Formula & Space group & Functional & Remark & Enthalpy of mixing ΔH$_{mix}$ from the Cm end members InAl$_5$N$_6$ and InB$_5$N$_6$ [meV/atom] \\
\hline
InAlB$_4$N$_6$ & Cm & MACE-MPA-0 (machine-learned potential) & doubtful: the cell and its end members may not have kept one structure & 225.1 \\